At the r2SCAN meta-GGA level, ordered Ba0.5Sr0.5SnF6 (R-3m, rhombohedral) (remark: doubtful: the cell and its end members may not have kept one structure) shows an energy of mixing from BaSnF6 and SrSnF6 in the R-3m structure of -0.427 meV/atom.